Simulation summary

Formula; Symmetry; Theory; Result
AgPu4O12; P-1; r²SCAN+U; saturation magnetisation μ_0M_s 0.46 T
La2Cr2C2N; C2/m; r2SCAN meta-GGA; "absolute value of eQV_zz/h at the chromium nucleus 12.8 MHz; highest pure quadrupole resonance frequency of chromium 6.61 MHz; electric field gradient Vzz at C 1.23 ×10²¹ V/m²; EFG asymmetry (C) 0.81; electric field gradient Vzz at N 1.00 ×10²¹ V/m²; EFG asymmetry (N) 0.71"
triclinic Mo2Ag2O7; -; r²SCAN shifted to the HSE06 gap; "direct absorption edge (α = 1 μm⁻¹) 2.83 eV; theoretical absorption onset relative to the band gap 0.06 eV; direct absorption edge (α = 10 μm⁻¹) 3.06 eV; direct contribution to the absorption coefficient at 589 nm 0.00 per μm; ideal PCE at 0.5 μm absorber thickness (direct transitions only) 6.4 %"
Au8Sn; Immm; r2SCAN meta-GGA; "reflectivity at 450 nm 53 %; reflectivity at 550 nm 67 %; reflectivity at 633 nm 79 %; reflectivity at 650 nm 81 %"
IrFe4; I4/m; r2SCAN meta-GGA; V/N 12.4 Å3/atom
Cs2TlSbBr6; P21/c; r²SCAN+rVV10; V/N 39.0 Å3/atom
Co6TiP4; P-6m2; r2SCAN meta-GGA; "Curie point temperature 197 K; molecular-field ordering temperature 292 K; Curie–Weiss temperature 292 K; bandwidth of spin-wave excitations 356 meV"
Rh2BiCaO6; R3; r2SCAN meta-GGA; B0 154 GPa
InCdCaCl5; C2/c; r²SCAN+rVV10; "energy above the convex hull 68 meV/atom; E_coh 3.37 eV/atom; volumetric mass density 3.13 g cm⁻³"
V2TaSb; Ama2; r2SCAN meta-GGA; "Sb 5p orbital occupancy per atom 3.6; occupied Sb 5p band centre relative to EF -4.56 eV"
GaSc4GeN; Cmcm; r2SCAN meta-GGA; "modulus of rigidity 66.4 GPa; modulus of elasticity in tension 163 GPa; Poisson's ratio σ 0.23; volumetric mass density 4.32 g cm⁻³; modulus of hydrostatic compression 99.7 GPa; universal elastic anisotropy index 0.41"
LaNi2Cu10; Fmmm; r2SCAN meta-GGA; "plasma frequency 3.97 eV; rms electron group velocity at EF 3.89 ×10⁵ m/s; product of resistivity and mean free path 13.3 ×10⁻¹⁶ Ω m²; lowest free-carrier plasma energy 3.66 eV; ωp,max 4.46 eV; resistivity × MFP along the best axis 11.0 ×10⁻¹⁶ Ω m²"